## In2AlGaSSe3 (space group P3m1)
B3LYP results
remark: doubtful: it includes the strain energy of another functional's geometry
formation energy referenced to the P3m1 phases of In₂Ga₂SSe₃ and In₂Al₂SSe₃: -9.032 meV atom⁻¹

## ordered In₀.₅Al₀.₁₂₅Ga₀.₃₇₅S₀.₂₅Se₀.₇₅ (space group P3m1, No. 156)
B3LYP results
remark: doubtful: it includes the strain energy of another functional's geometry
formation energy referenced to the P3m1 phases of In₂Ga₂SSe₃ and In₂Al₂SSe₃: -3.968 meV atom⁻¹